{"formula": "monoclinic hafnium oxide", "sg": "P21/c", "case": "substitutional Re on the Hf site, μ_tot(q = -2) = 3 μB, μ_tot(q = -3) = 2 μB, q = -3 in a metastable atomic configuration", "xc": "r2SCAN meta-GGA", "remark": "one charge is never the lowest (negative U); the spin is unsure; one charge would lose its carrier to a band; such energies were too low in their lab check", "vertical photoionization energy (electron release from charge -3) [eV]": 0.85}